Compound & Symmetry & System & Method & Remark & Result \\
\hline
elementary step Mo(C2H5)Cl3* + * → Mo(C2H4)Cl3* + H* on Mo(110) & - & - & harmonic transition-state theory on optB88-vdW//rev-vdW-DF2 & the same calculation in rev-vdW-DF2 missed its lab check on barriers & log10 of the reverse rate coefficient in s⁻¹ per surface site at 300 °C, for unit coverages of the reacting species 1.3 \\
elementary step SiCl2* + * → SiCl* + Cl* on CoSi2(111) with Si termination & - & - & rev-vdW-DF2 & not checked against measurements & ΔE_rxn (species adsorbed separately) 0.04 eV \\
molybdenum disilicide & I4/mmm, No. 139 & freestanding 3.13-nm-thick (001)-oriented thin film, 24-atomic-layer slab, Si-terminated on both sides, unrelaxed spacing of 1.29 Å to the subsurface Mo layer & r2SCAN & not checked against measurements & energy per atom relative to the bulk crystal at 0 K 0.132 eV/atom; excess energy per unit nominal surface area at 0 K 2.46 J m-2 \\
butanal adsorbed on TiN(111), with a full layer of O in the places of the next N & - & adsorbed without dissociation, 1.08/nm² & r²SCAN+rVV10 & an idealized termination; a bond of the surface opens & distortion energy of the surface on adsorption 1.49 eV; distortion energy of the adsorbate, E_dist,ads 0.18 eV; adsorbate-surface interaction energy E_int at the adsorbed geometry -2.46 eV; nonlocal vdW term of the adsorption energy -0.25 eV \\
uptake of Cl⁻ and H⁺ by [Hf(OH)6]²⁻ in water to form [HfCl(OH)5]²⁻ with loss of H2O & - & - & ωB97M-V/SMD//B3LYP-D4 with 12 explicit outer waters plus a DLPNO-CCSD(T) correction found without them & not checked against measurements, and ωB97M-V/SMD's mean absolute error on binding constants is 1.8 log units; a structure keeps a stray imaginary mode & decimal logarithm of the equilibrium constant K at 25 °C 6.7 \\
F-terminated Si(110) (one F per surface Si atom) & - & etch step (*Si)(*SiF)2SiF + HF(g) → (*Si)(*SiF)SiF2 + *SiHF (HF breaking the Si-Si chain bond), simulation box with 1.25 nm² in-plane area & transition-state theory on r²SCAN+rVV10 & this method missed its lab check on barriers & common logarithm of the rate in s⁻¹ per empty site for crossing the barrier from the gas at 1 Torr and 25 °C -23.2; common logarithm of the rate in s⁻¹ per empty site for crossing the barrier from the gas at 1 Torr and 250 °C -12.0; common logarithm of the rate in s⁻¹ per empty site for crossing the barrier from the gas at 1 Torr and 600 °C -5.9; base-10 logarithm of the first-order rate constant in s⁻¹ for reaction of the adsorbed reactant at 25 °C -18.7; base-10 logarithm of the first-order rate constant in s⁻¹ for reaction of the adsorbed reactant at 250 °C -5.8; base-10 logarithm of the first-order rate constant in s⁻¹ for reaction of the adsorbed reactant at 600 °C 1.1 \\
tellurium-I & - & S_{Te}, Δμ_i = 0 for all elements, relative to the elemental phases & HSE06 & an unsure finite-size correction; not checked against measurements & midgap formation energy 0.29 eV; most stable charge state with the Fermi level at midgap 0.00 e; E_f(q = 0, E_F = E_VBM) 0.29 eV \\
bare Ru(0001) & - & reaction [I]* + Hf(NMe2)4 → NMe2* + [I]Hf(NMe2)3 (Hf(NMe2)4 = tetrakis(dimethylamido)hafnium) at a full inhibitor layer of iodoethane (bound by EtI → C2H4* + I* + ½ H2; 2.5 per nm²), 1.57 nm² cell, gas at 10 Pa & transition-state theory on optB88-vdW//r²SCAN+rVV10 & not checked against measurements; from a constrained structure, not a true saddle; the products lie above the transition state; with estimated vibrations & log10 of the net turnover frequency in s⁻¹ at 150 °C, neglecting competing reactions -15.0; log10 of the net turnover frequency in s⁻¹ at 250 °C, neglecting competing reactions -13.4; log10 of the net turnover frequency in s⁻¹ at 350 °C, neglecting competing reactions -12.2 \\
adsorbed CH4 on Rh(211) & - & - & rev-vdW-DF2 & this method missed its lab check on binding energies & adsorption free energy in the harmonic approximation at 200 °C and 10 Pa 0.65 eV; adsorption free energy in the harmonic approximation at 300 °C and 10 Pa 0.83 eV; adsorption free energy in the harmonic approximation at 400 °C and 10 Pa 1.00 eV \\
gas-phase dissociative electron attachment e⁻ + GaMe2(dmae) → GaMe(dmae)⁻ + CH3 & - & dmae: 2-dimethylaminoethoxo & B2GP-PLYP-D3(BJ)//ωB97X-D3(BJ) & not checked against measurements & thermochemical threshold at 0 K 2.47 eV \\
α-silicon nitride & - & Hf_{Si}, Wyckoff position 6c, coordinated by 4 N at an average distance of 1.74 Å & G₀W₀@r²SCAN + r²SCAN relaxation energies & spin-orbit coupling matters here, and is left out; less sure for a partly filled d or f shell; the carriers may be the host's own; a charge may not be stable; the host's gap may be too narrow; not converged with the cell's size; not checked against measurements & double acceptor level (-1/-2) above E_v 5.89 eV \\
non-crystalline In–Ga–Zn oxide with [In]:[Ga]:[Zn] = 5:1:6 & - & O atom (of a hydroxyl; neighbours Zn at 2.03 Å (which has 6 O), In at 2.16 Å (5 O); H at 0.968 Å; 0.97 Å from the defect) at interstitial H (charge -1; as a hydroxyl; nearest metals Zn at 2.5 Å, In at 2.6 Å, In at 2.6 Å, Ga at 2.7 Å and Zn at 2.9 Å) & HSE06 ΔSCF on r²SCAN geometries & a learned potential made the glass; it may ionize in a larger cell; metals trap two of the electrons, and in HSE06 such forms are almost never as stable as charge +1; without the cell's charged background, about 0.2 eV higher per unit of positive charge & XPS chemical shift ΔE_b of the O 1s level relative to its mean in the defect-free film 0.47 eV \\
zirconium dioxide & Pca21, No. 29 & C_{Zr}, growth conditions chosen to minimise the dopant's formation energy, chemical potentials of -1.89 eV (C) and -8.99 eV (Zr) referenced to the elements & r²SCAN with HSE06 band edges & not checked against measurements & E_f(q = +4, E_F = E_VBM) -1.08 eV; E_f(q = +3, E_F = E_VBM) -0.43 eV; E_f(q = +2, E_F = E_VBM) 0.33 eV; E_f(q = 0, E_F = E_VBM) 1.99 eV; E_f(q = -1, E_F = E_VBM) 6.67 eV; E_f(q = -2, E_F = E_VBM) 10.13 eV \\
ZB indium(III) phosphide & - & Bi_{P} & DD-RSH-CAM & - & distance between Bi and its nearest neighbor In in the +1 charge state 2.77 Å; off-centre displacement of the Bi atom at charge +1 0.03 Å; distance between Bi and its nearest neighbor In in the 0 charge state 2.75 Å; off-centre displacement of the Bi atom at charge 0 0.01 Å \\
alpha-quartz silicon dioxide & P3221, No. 154 & H_{i}, spin magnetic moments of 1 and 0 μB in charge states 0 and -1, respectively & r2SCAN & one charge is never the lowest (negative U); such energies were too low in their lab check & vertical emission energy for radiative electron capture at charge state 0 0.13 eV; Franck-Condon photoionization energy for electron release from charge -1 5.16 eV; vertical PL energy, valence band hole captured by the defect at q = -1 1.45 eV; E_abs for hole photoemission to the valence band from q = 0 (vertical) 6.47 eV \\
Al & Fm-3m & cleavage through a sheet of interstitial H in the (111) plane, 1.61 H per nm² or 1 per 9 primitive cells of the plane, neutral cell, cut between atomic planes 2.30 Å apart & r2SCAN & not checked against measurements & relaxed W_sep (total for the two surfaces) 1.723 J m-2 \\